First-principles data

DFT (r2SCAN) run on Mn3Co4Ga (I4/mmm) finished: average DOS within approximately ±0.2 eV of the Fermi level = 0.690 states/eV per atom, near-E_F spin polarization = 60.85 %, largest local magnetic moment (spin contribution) = 3.175 Bohr magnetons
PET-OMat-S (machine-learned potential) run on Fe5Co3B4 (Cm), neutral Co vacancy (next to 4 B, 4 Co and 7 Fe), 36-atom cell, from the pure elements finished: formation enthalpy = 1.83 eV
r²SCAN-L run on Mg2Pd3Zn (P4/mmm), (110) face, 8.4 Å film (remark: doubtful: it includes the strain energy of another functional's geometry) finished: surface formation energy = 1.20 J/m²
HLE16 run on Ti2Pd2InSb (Fdd2), Ge substituting for In, 1 in 4 finished: computed width of the largest electronic gap close to E_F = 0.355 eV, computed HOMO-LUMO gap = 0.000 eV
DFT (r2SCAN) run on Ba3Mg4La (P4/mmm), calcium substitutional on lanthanum, 1 in 4 finished: energy of substitution = 0.08 eV
DFT (r2SCAN) run on Zr4NbCN4 (Cm), neutral zirconium vacancy (site 1 of 4), 30-atom cell finished: average DOS within approximately ±0.4 eV of the Fermi level = 0.254 states/eV per atom
DFT-PBEsol run on Y2Sb, (001)-oriented film, about 8 Å thick, with Lu for the outermost Y finished: computed VBM–CBM gap = 0.00 eV
PET-OMat-S (machine-learned potential) run on Mn2CuAs2O8 (P-1), (001) face, 18.5 Å film finished: surface formation energy = 0.33 J/m²
rVV10 run on WSnS4 (Pmmn), sheet, 3 layers finished: workfunction = 6.07 eV
DFT (r2SCAN) run on Sr4Mg2In6Al7Cd (C2), close pair finished: minimum distance between the two cadmium atoms = 3.234 Å
r²SCAN+SOC run on HfNb2Ga2 (P4/mbm) finished: formation energy from the elements = -0.48 eV atom⁻¹
hybrid DFT (HSE06) run on rhombohedral BiFeO3 (R3c), Li substituting for Bi, 1 in 8 finished: computed width of the largest electronic gap close to E_F = 1.815 eV, computed HOMO-LUMO gap = 1.815 eV, net μ_spin per cell = 2 Bohr magnetons, largest local magnetic moment (spin contribution) = 4.072 Bohr magnetons